Calculated properties

Task: estimate the r2SCAN+rVV10 result for a surface Al atom (bonded to 3 N, and to C of the adsorbate; 0.2 Å above the adsorbate-free surface's top heavy atom) beside reacted AlMe2Cl (split into CH3AlCl (on Al and N) and CH3 (on Al)) on bare AlN(10-10) (coverage 1.08 per nm²) (remark: other products may be lower).
Answer: shortest Al–N bond length 1.91 Å, longest Al-N bond distance 1.97 Å and Al–C bond length to the adsorbate 1.97 Å